Computed values

ZrCrB [P4/nmm], (001) surface, 13.4 Å film by LDA (VWN) (remark: doubtful: it includes the strain energy of another functional's geometry) => surface energy 2.07 J/m²
AlHf2C MAX phase, (10-10) surface, t_film = 5.6 Å by r2SCAN+D3(BJ) (remark: doubtful: it includes the strain energy of another functional's geometry) => surface energy 2.64 J/m²
CuAl2-type Ta2Ni [I4/mcm], (100) surface, 9.2 Å film by mBEEF (remark: doubtful: it includes the strain energy of another functional's geometry) => surface energy 2.80 J/m²
monoclinic CuLaBaS3 [P2_1/m, no. 11], (010) surface, t_film = 8.1 Å by AM05 (remark: doubtful: it includes the strain energy of another functional's geometry) => surface energy 0.71 J/m²
rhombohedral NiPtBa2 [R3m, no. 160], (11-20) surface, t_film = 4.3 Å by MACE-MPA-0 (machine-learned potential) => surface energy 0.45 J/m²
Y3Ge2 [P4/mbm], (101) surface, 5.5 Å film by PET-OMat-S (machine-learned potential) => surface energy 1.21 J/m²
rhombohedral Sc3O [R-3c, no. 167], (10-10) surface, t_film = 4.8 Å by HSE06 hybrid DFT (remark: doubtful: it includes the strain energy of another functional's geometry) => surface energy 1.20 J/m²
V5Cr [P63/mmc], (10-10) surface, 8.5 Å film by r2SCAN meta-GGA => surface energy 2.76 J/m²
rhombohedral Pd3S2 [R32, no. 155], (10-11) surface, t_film = 13.1 Å by r2SCAN meta-GGA => surface energy 0.61 J/m²
monoclinic TaWAs3 [C2/m, no. 12], (100) surface, t_film = 11.0 Å by vdW-DF3-opt1 (remark: doubtful: it includes the strain energy of another functional's geometry) => surface energy 0.88 J/m²
rhombohedral GaIn3N4 [R-3m, no. 166], (11-20) surface, t_film = 8.0 Å by r2SCAN meta-GGA => surface energy 1.75 J/m²
triclinic CuCd2P2O8 [P-1, no. 2], (001) surface, t_film = 6.5 Å by rVV10+U+SOC (remark: doubtful: it includes the strain energy of another functional's geometry) => surface energy 0.53 J/m²
hexagonal Cu2V [P6/mmm, no. 191], (10-10) surface, t_film = 7.2 Å by r2SCAN+rVV10 (remark: doubtful: it includes the strain energy of another functional's geometry) => surface energy 2.79 J/m²
orthorhombic Al4Pu [Imma, no. 74], (100) surface, t_film = 4.4 Å by PET-OMat-S (machine-learned potential) (remark: not the ground state) => surface energy 1.21 J/m²
orthorhombic ZnCuPd3 [Cmcm, no. 63], (001) surface, t_film = 8.1 Å by DFT (PBEsol) => surface energy 1.76 J/m²
hexagonal NaICl2 [P6_3/mmc, no. 194], (10-10) surface, t_film = 3.8 Å by vdW-DF3-opt2 (remark: doubtful: it includes the strain energy of another functional's geometry) => surface energy 0.15 J/m²